Computed values

Compound; Space group; Case; Functional; Remark; Result
triclinic Zr6MnFeCo9ZnSn6; P1; -; DFT-r2SCAN; -; "calculated density 8.00 g/cm3; ΔE vs. competing phases 137 meV atom⁻¹; crystal binding energy relative to isolated atoms 4.66 eV per atom; density of states at the Fermi level 0.52 per eV per atom"
ScTaO4; I41/a; (110) surface; DFT-r2SCAN; -; surface energy σ 0.90 J m-2
(10-1)-oriented monoclinic Ni5Si3 surface; C2/c; spin polarization neglected; DFT-r2SCAN; -; surface energy σ 1.99 J m-2
tetragonal ErCo2B2; I4/mmm; -; DFT-r2SCAN; -; mean atomic volume 11.4 Å3/atom
monoclinic Sc15Os5C19; Cm; -; r2SCAN+rVV10; -; "calculated density 6.72 g/cm3; ΔE vs. competing phases 27 meV atom⁻¹; crystal binding energy relative to isolated atoms 7.03 eV per atom; density of states at the Fermi level 0.25 per eV per atom"
Ba5Bi6O18; C2/m; -; DFT-r2SCAN; -; mean atomic volume 16.6 Å3/atom
rhombohedral AgPd2Al5O10H2; R-3m; -; r2SCAN, for the best-conducting or the mean polarisation; above a zero of ε1 at 1.53 eV that is too damped to count; lowest plasmon energy for the most conductive or the average polarisation 23.05 eV
monoclinic PtHfO4; P2/m; -; DFT-r2SCAN; -; "r2SCAN Boltzmann-transport lattice thermal conductivity κl along the best-conducting direction at room temperature 34.95 W/m-K; κ_lat/α_linear (r2SCAN, 300 K) 6.66 MW/m"
ThPa2Te2; I4/mmm; -; r2SCAN, intrinsic part, bands filled at 300 K; without its moments; "spin-Hall conductivity (SHC) at the r²SCAN level -321 ħ/e S/cm; collinear spin Hall conductivity from r2SCAN with spins parallel to the spin current 146 ħ/e S/cm"
orthorhombic CoRuB2; Cmcm; -; DFT-r2SCAN; -; magnetic moment 0.00 μB/atom
orthorhombic Ir2Te5; Pbcn; -; r2SCAN+rVV10; -; mean atomic volume 24.1 Å3/atom
Y3Se4; Pm-3m; start: r²SCAN; G0W0 from r2SCAN; -; "G0W0 quasiparticle lifetime of electrons 2 eV above the Fermi level 4.9 fs; single-shot GW inelastic MFP of excited electrons at 2 eV 3.0 nm; inelastic lifetime τ of 2 eV holes in the G0W0 approximation 17.3 fs; G0W0 hole inelastic mean free path at 2 eV 6.8 nm; single-shot GW inelastic MFP of excited electrons at 5 eV 1.1 nm"
rhombohedral AgScSe2; R3m; temperature: 300, bands: hse06, carriers: holes, doping: 19; strained cells' stresses (r2SCAN); -; longitudinal modulus CL as entered in AMSET 87 GPa
monoclinic Hf(TeO3)2; P21/c; -; r2SCAN+rVV10; -; "shear modulus G 26 GPa; modulus of elasticity 59 GPa"
Cu2Mg5Cd3I18; P321; -; DFT-HSE06; -; computed band gap 3.31 eV
trigonal Na2TiCl6; P-3m1; -; r2SCAN+U+rVV10; -; "shear modulus G 12 GPa; modulus of elasticity 31 GPa"
(110)-oriented tetragonal BeGeAs2 surface; I-42d; -; r2SCAN+rVV10; -; surface energy σ 1.07 J m-2
monoclinic Nb2S3I4; C2; -; r2SCAN+D4; -; mean atomic volume 37.3 Å3/atom
orthorhombic Cs2CdZnAu2Te4; C222; -; r2SCANh; without LO-TO splitting; highest optical phonon frequency at Γ 193 cm-1
tetragonal Be3CoS4; I-42m; temperature: 300; DFT-r2SCAN; without scattering by spins; "r2SCAN Boltzmann-transport lattice thermal conductivity κl along the best-conducting direction at room temperature 49.14 W/m-K; Tr(κL)/3 of the isotopically pure material at room temperature (BTE, r2SCAN functional) 48.57 W/m-K; lattice contribution to the thermal conductivity along a at room temperature (Boltzmann transport, r2SCAN functional) 49.14 W/m-K; b-axis κl at room temperature obtained by solving the BTE with the r²SCAN functional 49.14 W/m-K; lattice thermal conductivity along [001] at room temperature obtained by solving the BTE with r2SCAN force constants 44.61 W/m-K"
monoclinic NbOI3; Cm; -; r2SCAN+rVV10; -; magnetic moment 0.00 μB/atom
MnNiAl2; Pmma; -; r2SCAN, at 300 K with vibrations; -; r2SCAN volume at room temperature including vibrational effects 12.95 Å3/atom
cubic Mg4Pd4GeSb3; P-43m; -; r2SCAN+rVV10; -; "shear modulus G 33 GPa; modulus of elasticity 90 GPa"
tetragonal Co3Ti15N11; P4/mmm; -; DFT-r2SCAN; the magnetic order is undecided; "site magnetic moment (max.) 1.44 Bohr magnetons; volume magnetization μ0M 0.12 T; absolute value of the spin polarization at EF 24 %; min(E_non-FM) − EFM 0.0 meV per magnetic atom"